Calculated properties

| formula | method | remark | result |
|---|---|---|---|
| Sn(100) on BaO-ended BaZrO3(001) (cubic perovskite structure) | r2SCAN+rVV10 | this method failed a lab check: a work of adhesion's change between two substrates | ideal work of separation (W_sep) 0.64 J m-2; work of adhesion (capped at twice the metal surface energy) 0.64 J m-2; Young–Dupré contact angle 85 deg |
| Ta3Sn/c-BN(001) interface | r2SCAN with HSE06 band edges | this method failed its lab check | electron barrier height 3.44 eV; hole barrier height 2.34 eV |
| V3Si on Si(111), with segregated Ga | r2SCAN with HSE06 band edges | this method failed its lab check | electron barrier height 0.47 eV; hole barrier height 0.65 eV |
| PtSeS/platinum diselenide bilayer | r2SCAN+rVV10 | - | interlayer binding energy 15.22 meV/Å^2; interlayer distance 3.33 Å; interfacial dipole 0.155 eV |